Simulation summary

Q: What does r²SCAN give for the neutral vanadium vacancy (site 1 of 5) in tetragonal IrMoV14 in P4/mmm (32-atom cell)?
A: The density of electronic states g(E) within roughly 0.4 eV on either side of the Fermi level is 1.242 states/eV per atom.

Task: estimate the vdW-DF3-opt2 result for gallium at the silicon position (site 3 of 6) in rhombohedral GeSi3C in R3m (1 in 18).
Answer: density of electronic states g(E) within roughly 0.4 eV on either side of the Fermi level 0.125 states/eV per atom

Task: estimate the r²SCAN result for silicon at the germanium position in FeB-type zirconium monogermanide (1 in 16).
Answer: density of electronic states g(E) within roughly 0.4 eV on either side of the Fermi level 0.290 states/eV per atom

Task: estimate the SG4 result for copper at the platinum position in tetragonal Al6PtSr in P4/mmm (1 in 4).
Answer: density of electronic states g(E) within roughly 0.4 eV on either side of the Fermi level 0.283 states/eV per atom

Q: What does HSE06 give for the neutral iridium vacancy (next to 8 Al, 5 Ir and 1 Pt) in tetragonal Al4PtIr3 in P4/mmm (32-atom cell)?
A: The density of electronic states g(E) within roughly 0.4 eV on either side of the Fermi level is 0.184 states/eV per atom.

Q: What does rVV10 give for Fe substituting for Pt (site 1 of 2) in VPt3S8 in P-3m1 (1 in 9)?
A: The density of electronic states g(E) within roughly 0.4 eV on either side of the Fermi level is 0.412 states/eV per atom, the near-EF spin polarization is 29.89 %, the total spin magnetic moment of the cell is 5.015 μ_B and the max. atomic spin moment ms is 1.370 μ_B.

Task: estimate the PBEsol result for sulfur at the tellurium position (site 1 of 2) in monoclinic SnY4PTe2 in P2/m (1 in 8).
Answer: density of electronic states g(E) within roughly 0.4 eV on either side of the Fermi level 0.306 states/eV per atom

Task: estimate the PBEsol result for aluminum at the indium position in cubic InNi4Pd in F-43m (1 in 4).
Answer: density of electronic states g(E) within roughly 0.4 eV on either side of the Fermi level 1.151 states/eV per atom

Q: What does HSEsol give for a neutral Rh vacancy in ScRh3B4 in P63/m (32-atom cell)?
A: The density of electronic states g(E) within roughly 0.4 eV on either side of the Fermi level is 0.174 states/eV per atom.

Task: estimate the r²SCAN result for tungsten at the vanadium position in AlB2-type vanadium diboride (1 in 8).
Answer: density of electronic states g(E) within roughly 0.4 eV on either side of the Fermi level 0.370 states/eV per atom

Task: estimate the LDA result for SrAuZnSi2 in I-4m2.
Answer: density of electronic states g(E) within roughly 0.4 eV on either side of the Fermi level 0.236 states/eV per atom

Q: What does optB86b-vdW give for cubic CuIrMo6 in Pm-3?
A: The density of electronic states g(E) within roughly 0.4 eV on either side of the Fermi level is 1.009 states/eV per atom.

Task: estimate the r²SCAN result for Ni substituting for Fe in FeCo4 in P-6m2 (25% Ni).
Answer: density of electronic states g(E) within roughly 0.4 eV on either side of the Fermi level 0.853 states/eV per atom, near-EF spin polarization -70.61 %, total spin magnetic moment of the cell 36.66 μ_B and max. atomic spin moment ms 2.720 μ_B

Q: What does r²SCAN give for orthorhombic SnZnAgZr in Pmmm?
A: The density of electronic states g(E) within roughly 0.4 eV on either side of the Fermi level is 0.338 states/eV per atom.

Q: What does r²SCAN give for a neutral Fe vacancy (next to 4 Al and 10 Fe) in Fe7Al2 in P-3m1 (36-atom cell)?
A: The density of electronic states g(E) within roughly 0.4 eV on either side of the Fermi level is 0.571 states/eV per atom, the near-EF spin polarization is -38.40 %, the total spin magnetic moment of the cell is 64.52 μ_B and the max. atomic spin moment ms is 2.632 μ_B.

Task: estimate the BEEF-vdW result for cadmium at the zinc position (site 3 of 3) in orthorhombic Zn5Pd4Sr2 in Fmmm (1 in 15).
Answer: density of electronic states g(E) within roughly 0.4 eV on either side of the Fermi level 0.360 states/eV per atom

Task: estimate the HSE06 result for a neutral hafnium antisite on the aluminum site in cubic AlFe4Hf in F-43m (24-atom cell).
Answer: density of electronic states g(E) within roughly 0.4 eV on either side of the Fermi level 0.472 states/eV per atom, near-EF spin polarization -36.11 %, total spin magnetic moment of the cell 33.57 μ_B and max. atomic spin moment ms 2.658 μ_B

Task: estimate the r²SCAN result for MnCo2PdNi4 in Pmmm.
Answer: density of electronic states g(E) within roughly 0.4 eV on either side of the Fermi level 0.839 states/eV per atom, near-EF spin polarization -63.82 % and max. atomic spin moment ms 3.512 μ_B

Q: What does r²SCAN+rVV10 give for a neutral C vacancy in Zr5C2N3 in I4/mmm (50-atom cell)?
A: The density of electronic states g(E) within roughly 0.4 eV on either side of the Fermi level is 0.253 states/eV per atom.

Q: What does r²SCAN give for the neutral yttrium vacancy (next to 16 Ga) in tetragonal Ga7PdY2 in P4mm (30-atom cell)?
A: The density of electronic states g(E) within roughly 0.4 eV on either side of the Fermi level is 0.300 states/eV per atom.

Task: estimate the LDA (VWN) result for C15 Cr2Nb in Fd-3m.
Answer: density of electronic states g(E) within roughly 0.4 eV on either side of the Fermi level 1.162 states/eV per atom

Q: What does r²SCAN give for a neutral germanium antisite on the nickel site in orthorhombic Ni4TiHf2Ge4 in Immm (33-atom cell)?
A: The density of electronic states g(E) within roughly 0.4 eV on either side of the Fermi level is 0.463 states/eV per atom.

Q: What does PBEsol give for the neutral nitrogen interstitial in trigonal Al6Ga2Ru in P31m (27-atom cell)?
A: The density of electronic states g(E) within roughly 0.4 eV on either side of the Fermi level is 0.308 states/eV per atom.

Task: estimate the r²SCAN result for ruthenium at the titanium position (6-fold site) in ε-titanium monoxide (1 in 18).
Answer: density of electronic states g(E) within roughly 0.4 eV on either side of the Fermi level 0.225 states/eV per atom

Task: estimate the PBEsol result for magnesium at the silicon position in CaF2-type nickel disilicide (1 in 32) (remark: doubtful).
Answer: density of electronic states g(E) within roughly 0.4 eV on either side of the Fermi level 0.305 states/eV per atom

Task: estimate the r²SCAN result for hafnium at the titanium position (site 2 of 3) in rhombohedral Pt3Ti4 in R-3 (1 in 16).
Answer: density of electronic states g(E) within roughly 0.4 eV on either side of the Fermi level 0.980 states/eV per atom

Task: estimate the BEEF-vdW result for beryllium at the platinum position in L12 Cu3Pt (1 in 8) (remark: doubtful).
Answer: density of electronic states g(E) within roughly 0.4 eV on either side of the Fermi level 0.327 states/eV per atom

Task: estimate the PBEsol result for Si substituting for Sb in Zr5GeSb3 in P63/mcm (1 in 12).
Answer: density of electronic states g(E) within roughly 0.4 eV on either side of the Fermi level 0.462 states/eV per atom

Q: What does HSE12s give for a neutral vanadium antisite on the molybdenum site in cubic CrMoV2 in Fm-3m (32-atom cell)?
A: The density of electronic states g(E) within roughly 0.4 eV on either side of the Fermi level is 0.880 states/eV per atom.

Q: What does r²SCAN+SOC give for copper at the silver position in tetragonal Al7AgCa2 in P-4m2 (1 in 4)?
A: The density of electronic states g(E) within roughly 0.4 eV on either side of the Fermi level is 0.235 states/eV per atom.

Q: What does r²SCAN+SOC give for monoclinic MoVTi6C6N2 in Pm?
A: The density of electronic states g(E) within roughly 0.4 eV on either side of the Fermi level is 0.341 states/eV per atom.

Task: estimate the HSE06 result for a neutral magnesium antisite on the calcium site in orthorhombic RhMg4Ca in Pmma (24-atom cell).
Answer: density of electronic states g(E) within roughly 0.4 eV on either side of the Fermi level 0.422 states/eV per atom